Simulation summary

Calculations on SrCo2AsP [I4mm] with r²SCAN yield a number of 3d electrons per cobalt atom in filled states of 8.0, a centroid of the occupied Co 3d PDOS (EF = 0) of -2.12 eV, a number of 4s electrons per arsenic atom in filled states of 1.7, a centroid of the occupied As 4s PDOS (EF = 0) of -11.86 eV, a number of 4p electrons per arsenic atom in filled states of 4.0 and a centroid of the occupied As 4p PDOS (EF = 0) of -4.04 eV. With r²SCAN, we obtain for Sr4Cu3Ag [Pmm2] a number of 3d electrons per copper atom in filled states of 9.9, a centroid of the occupied Cu 3d PDOS (EF = 0) of -2.84 eV, a number of 4d electrons per silver atom in filled states of 9.9 and a centroid of the occupied Ag 4d PDOS (EF = 0) of -5.22 eV. With r²SCAN, we obtain for Pd4Pt3Zn [C2/m] a number of 4d electrons per palladium atom in filled states of 9.3, a centroid of the occupied Pd 4d PDOS (EF = 0) of -2.78 eV, a number of 5d electrons per platinum atom in filled states of 9.0, a centroid of the occupied Pt 5d PDOS (EF = 0) of -3.01 eV, a number of 3d electrons per zinc atom in filled states of 10 and a centroid of the occupied Zn 3d PDOS (EF = 0) of -7.06 eV. With r²SCAN, we obtain for Gd2GaSbO7 [Imma] a number of 5d electrons per gadolinium atom in filled states of 1.1, a Gd 5d-band center vs. VBM (occupied states) of -3.00 eV, a number of 4f electrons per gadolinium atom in filled states of 7.1, a Gd 4f-band center vs. VBM (occupied states) of -2.74 eV, a number of 4s electrons per gallium atom in filled states of 0.5 and a Ga 4s-band center vs. VBM (occupied states) of -5.45 eV. Calculations on C10H16N2O8 [P-1] with r2SCAN+rVV10 yield a number of 2p electrons per nitrogen atom in filled states of 3.9 and a N 2p-band center vs. VBM (occupied states) of -6.57 eV. With r²SCAN, we obtain for Ca2PtZn [P21/m] a number of 5d electrons per platinum atom in filled states of 9.5, a centroid of the occupied Pt 5d PDOS (EF = 0) of -3.16 eV, a number of 3d electrons per zinc atom in filled states of 10 and a centroid of the occupied Zn 3d PDOS (EF = 0) of -7.55 eV. Calculations on BaTm2NiO5 [Pnma] with r2SCAN+U yield a number of 2p electrons per oxygen atom in filled states of 5.1 and an O 2p-band center vs. VBM (occupied states) of -2.37 eV. Calculations on SrLaScO4 [Cmc21] with r²SCAN yield a number of 2p electrons per oxygen atom in filled states of 5.0 and an O 2p-band center vs. VBM (occupied states) of -1.49 eV. With r²SCAN, we obtain for MgZr4Ag [P4/mmm] a number of 4d electrons per zirconium atom in filled states of 3.2, a centroid of the occupied Zr 4d PDOS (EF = 0) of -1.50 eV, a number of 4d electrons per silver atom in filled states of 9.7 and a centroid of the occupied Ag 4d PDOS (EF = 0) of -5.45 eV. With r²SCAN, we obtain for Ac2AgIn3 [Cm] a number of 6d electrons per actinium atom in filled states of 2.2, a centroid of the occupied Ac 6d PDOS (EF = 0) of -2.39 eV, a number of 5f electrons per actinium atom in filled states of 0.3, a centroid of the occupied Ac 5f PDOS (EF = 0) of -2.46 eV, a number of 4d electrons per silver atom in filled states of 9.7 and a centroid of the occupied Ag 4d PDOS (EF = 0) of -5.03 eV. With r²SCAN, we obtain for U5Ge4 [P63/mcm] a number of 4p electrons per germanium atom in filled states of 2.6 and a centroid of the occupied Ge 4p PDOS (EF = 0) of -2.06 eV. Calculations on CsRbSiO3 [C2/m] with r²SCAN yield a number of 2p electrons per oxygen atom in filled states of 5.2 and an O 2p-band center vs. VBM (occupied states) of -1.97 eV. With r²SCAN, we obtain for Ca2Pt3Ga4Ge [P-4m2] a number of 5d electrons per platinum atom in filled states of 9.1, a centroid of the occupied Pt 5d PDOS (EF = 0) of -3.61 eV, a number of 4s electrons per gallium atom in filled states of 1.2, a centroid of the occupied Ga 4s PDOS (EF = 0) of -6.81 eV, a number of 4p electrons per gallium atom in filled states of 2.3 and a centroid of the occupied Ga 4p PDOS (EF = 0) of -3.62 eV. Calculations on Y2HfPt9 [P4/mmm] with r²SCAN yield a number of 4d electrons per yttrium atom in filled states of 2.2, a centroid of the occupied Y 4d PDOS (EF = 0) of -3.37 eV, a number of 5d electrons per hafnium atom in filled states of 2.9, a centroid of the occupied Hf 5d PDOS (EF = 0) of -3.78 eV, a number of 5d electrons per platinum atom in filled states of 9.0 and a centroid of the occupied Pt 5d PDOS (EF = 0) of -3.20 eV. Calculations on CdThV2O8 [I-4m2] with r²SCAN yield a number of 4d electrons per cadmium atom in filled states of 10, a Cd 4d-band center vs. VBM (occupied states) of -5.90 eV, a number of 6d electrons per thorium atom in filled states of 1.3, a Th 6d-band center vs. VBM (occupied states) of -2.76 eV, a number of 5f electrons per thorium atom in filled states of 0.6 and a Th 5f-band center vs. VBM (occupied states) of -1.73 eV. Calculations on AgTeSeCl [P21/c] with r2SCAN+rVV10 yield a number of 4p electrons per selenium atom in filled states of 4.3, a Se 4p-band center vs. VBM (occupied states) of -3.05 eV, a number of 3p electrons per chlorine atom in filled states of 5.6 and a Cl 3p-band center vs. VBM (occupied states) of -2.80 eV.